Computed values

formula	space group	case	functional	remark	result
double perovskite Rb₂AgSbBr₆	-	-	HSE06@PBE	-	calculated band gap 1.56 eV
δ-GaSe	-	-	LDA	doubtful: it includes the strain energy of another functional's geometry	energy relative to the P-6m2 structure 0.21 meV/atom
monoclinic Al₂PAs	Cm	biaxially strained by +0.8% in the (001) plane	GFN1-xTB (tight binding)	-	volume 21.7 Å³/atom
hexagonal Ti₆AlSiC₄	P6̄m2	biaxially strained by -1.5% in the (0001) plane	vdW-DF-C09	-	density of states within about 0.4 eV of the Fermi level 0.314 states/eV per atom